crystal  space group  case  theory  result  observed
trigonal Ti3S4Te2  P-3m1  -  MS-PBEl  near-Fermi-level density of states (DOS, window half-width ≈ 0.2 eV) 0.350 states/eV per atom  -
hexagonal Zn4ScAlO7  P6_3/mmc  -  MACE-MPA-0 (machine-learned potential)  c44 45.03 GPa; VRH Poisson's ratio 0.340; longitudinal sound velocity vl (polycrystalline) 6.871 km s⁻¹; polycrystalline shear wave velocity 3.387 km s⁻¹; Debye temperature from elastic constants 498.0 K  -
rocksalt CdTe  -  (111) biaxial strain, ε = +1.5%  HSE06  calculated band gap Eg 0.0 eV  unstrained CdTe (F-43m): band gap = 1.5 eV (bulk)
B19 TiPt  Pmma  uniaxial strain ∥ [010]: +4.5%  WC  spectral reflectance at 589 nm 50.42 %; refractive index at 589 nm 3.406; imaginary part of the refractive index at 589 nm 2.840; refractive index at 193 nm 1.349; imaginary part of the refractive index at 193 nm 2.460  -